Relaxed structures from a DFT study of the reaction NMe2* + H* → HNMe2 (ligand's removal by adsorbed hydrogen; following HNMe2 → NMe2* + H*) on bare Cu(111)

They can include metastable forms and reference structures, such as a clean host or a free molecule. Learned potentials proposed many of the starting structures, and made any amorphous part.

A slab (C2Cu64H7N), relaxed in r2SCAN+rVV10 with the first 32 atoms held:
74
Lattice="10.07 0 0 -5.035 8.7209 0 0 0 22.5" pbc="T T F"
Cu 0 1.454 6
Cu 2.518 1.454 6
Cu 5.035 1.454 6
Cu 7.553 1.454 6
Cu -1.259 3.634 6
Cu 1.259 3.634 6
Cu 3.776 3.634 6
Cu 6.294 3.634 6
Cu -2.517 5.814 6
Cu 0 5.814 6
Cu 2.517 5.814 6
Cu 5.035 5.814 6
Cu -3.776 7.994 6
Cu -1.259 7.994 6
Cu 1.259 7.994 6
Cu 3.776 7.994 6
Cu 1.259 0.727 8.056
Cu 3.776 0.727 8.056
Cu 6.294 0.727 8.056
Cu 8.811 0.727 8.056
Cu 0 2.907 8.056
Cu 2.517 2.907 8.056
Cu 5.035 2.907 8.056
Cu 7.552 2.907 8.056
Cu -1.259 5.087 8.056
Cu 1.259 5.087 8.056
Cu 3.776 5.087 8.056
Cu 6.294 5.087 8.056
Cu -2.518 7.267 8.056
Cu 0 7.267 8.056
Cu 2.518 7.267 8.056
Cu 5.035 7.267 8.056
Cu 2.508 -0.001 10.098
Cu 5.026 0.013 10.104
Cu 7.55 0.03 10.138
Cu 1.252 2.189 10.089
Cu 3.761 2.183 10.067
Cu 6.3 2.182 10.15
Cu 8.798 2.176 10.106
Cu 5.058 4.343 10.139
Cu 7.513 4.343 10.136
Cu -0.008 4.371 10.073
Cu 2.529 4.364 10.096
Cu -1.271 6.537 10.091
Cu 3.773 6.537 10.096
Cu 6.283 6.538 10.098
Cu 1.258 6.552 10.082
Cu 5.024 8.716 10.096
Cu 0.016 1.442 12.111
Cu 2.471 1.445 12.123
Cu 4.941 1.435 12.119
Cu 1.251 3.649 12.103
Cu -1.22 3.681 12.07
Cu 3.723 3.655 12.144
Cu -2.539 5.818 12.126
Cu -0.003 5.839 12.118
Cu 2.502 5.83 12.124
Cu 5.031 5.815 12.139
Cu -3.79 7.986 12.144
Cu -1.287 7.98 12.127
Cu 1.238 7.998 12.117
Cu 3.776 7.979 12.14
Cu 7.598 1.434 12.27
Cu 6.284 3.599 12.463
H 4.792 2.881 13.08
N 7.225 2.461 13.918
H -1.094 3.689 14.098
H 5.568 1.204 14.376
C 8.283 3.089 14.711
C 6.37 1.75 14.878
H -1.183 2.339 15.239
H 6.961 1.022 15.45
H 7.855 3.776 15.454
H 5.91 2.453 15.586

A slab (C2Cu64H7N), relaxed in r2SCAN+rVV10 with the first 32 atoms held:
74
Lattice="10.07 0 0 -5.035 8.7209 0 0 0 22.5" pbc="T T F"
Cu 0 1.454 6
Cu 2.518 1.454 6
Cu 5.035 1.454 6
Cu 7.552 1.454 6
Cu -1.259 3.634 6
Cu 1.259 3.634 6
Cu 3.776 3.634 6
Cu 6.294 3.634 6
Cu -2.518 5.814 6
Cu 0 5.814 6
Cu 2.518 5.814 6
Cu 5.035 5.814 6
Cu -3.776 7.994 6
Cu -1.259 7.994 6
Cu 1.259 7.994 6
Cu 3.776 7.994 6
Cu 1.259 0.727 8.056
Cu 3.776 0.727 8.056
Cu 6.294 0.727 8.056
Cu 8.811 0.727 8.056
Cu 0 2.907 8.056
Cu 2.518 2.907 8.056
Cu 5.035 2.907 8.056
Cu 7.552 2.907 8.056
Cu -1.259 5.087 8.056
Cu 1.259 5.087 8.056
Cu 3.776 5.087 8.056
Cu 6.294 5.087 8.056
Cu -2.518 7.267 8.056
Cu 0 7.267 8.056
Cu 2.518 7.267 8.056
Cu 5.035 7.267 8.056
Cu 5.039 0.006 10.087
Cu 7.548 0.021 10.113
Cu 10.055 0.001 10.095
Cu 1.248 2.183 10.095
Cu 3.771 2.179 10.086
Cu 6.286 2.212 10.134
Cu 8.805 2.18 10.082
Cu -0.026 4.357 10.107
Cu 2.51 4.371 10.083
Cu 7.532 4.357 10.113
Cu -1.258 6.547 10.079
Cu 1.26 6.549 10.083
Cu 3.794 6.525 10.131
Cu 6.269 6.536 10.114
Cu -2.525 8.718 10.092
Cu 5.052 4.362 10.158
Cu -0.001 1.445 12.123
Cu 2.494 1.441 12.129
Cu 5.002 1.434 12.115
Cu 1.231 3.634 12.12
Cu 3.704 3.595 12.076
Cu 0.002 5.82 12.122
Cu 2.482 5.821 12.118
Cu -2.471 5.864 12.068
Cu -3.789 8.013 12.118
Cu -1.258 8.008 12.122
Cu 1.25 8 12.13
Cu 3.762 8 12.134
Cu 7.544 1.453 12.18
Cu -1.259 3.626 12.161
Cu 5.006 5.833 12.278
Cu 6.267 3.627 12.377
H 7.642 2.853 13.141
N 5.567 4.824 13.875
H 3.711 3.814 14.183
H -2.64 5.824 14.169
C 6.609 5.372 14.745
C 4.549 4.243 14.752
H 4.973 3.438 15.367
H 7.049 4.586 15.374
H 4.125 5.005 15.421
H 6.203 6.157 15.397

A slab (C2Cu64H7N), relaxed in r2SCAN+rVV10 with the first 32 atoms held:
74
Lattice="10.07 0 0 -5.035 8.7209 0 0 0 22.5" pbc="T T F"
Cu 0 1.454 6
Cu 2.518 1.454 6
Cu 5.035 1.454 6
Cu 7.553 1.454 6
Cu -1.259 3.634 6
Cu 1.259 3.634 6
Cu 3.776 3.634 6
Cu 6.294 3.634 6
Cu -2.517 5.814 6
Cu 0 5.814 6
Cu 2.517 5.814 6
Cu 5.035 5.814 6
Cu -3.776 7.994 6
Cu -1.259 7.994 6
Cu 1.259 7.994 6
Cu 3.776 7.994 6
Cu 1.259 0.727 8.056
Cu 3.776 0.727 8.056
Cu 6.294 0.727 8.056
Cu 8.811 0.727 8.056
Cu 0 2.907 8.056
Cu 2.517 2.907 8.056
Cu 5.035 2.907 8.056
Cu 7.552 2.907 8.056
Cu -1.259 5.087 8.056
Cu 1.259 5.087 8.056
Cu 3.776 5.087 8.056
Cu 6.294 5.087 8.056
Cu -2.518 7.267 8.056
Cu 0 7.267 8.056
Cu 2.518 7.267 8.056
Cu 5.035 7.267 8.056
Cu 2.518 0.007 10.09
Cu 7.544 0.024 10.107
Cu 10.061 0.006 10.094
Cu -1.26 2.184 10.081
Cu 1.25 2.193 10.094
Cu 3.768 2.204 10.112
Cu 6.287 2.2 10.113
Cu -0.019 4.354 10.112
Cu 2.54 4.352 10.13
Cu 7.522 4.351 10.133
Cu -3.778 6.544 10.086
Cu -1.262 6.535 10.087
Cu 1.253 6.535 10.083
Cu 3.763 6.541 10.083
Cu -0.005 8.718 10.078
Cu 5.043 4.347 10.157
Cu 5.016 1.388 12.068
Cu 0.008 1.457 12.122
Cu 2.495 1.455 12.117
Cu 1.246 3.643 12.133
Cu -0.01 5.818 12.13
Cu 2.493 5.841 12.118
Cu -2.517 5.852 12.113
Cu 5.032 5.895 12.076
Cu -3.776 8.021 12.128
Cu -1.271 7.987 12.12
Cu 1.256 7.989 12.12
Cu 3.762 8.017 12.119
Cu 7.559 1.456 12.16
Cu -1.262 3.642 12.18
Cu 3.745 3.651 12.277
Cu 6.286 3.658 12.372
H 7.644 2.859 13.139
N 4.902 3.662 13.871
H 4.943 1.548 14.164
H 4.874 5.774 14.18
C 4.946 2.486 14.74
C 4.906 4.834 14.75
H 4.072 2.455 15.404
H 5.856 2.485 15.356
H 4.032 4.831 15.414
H 5.814 4.858 15.368
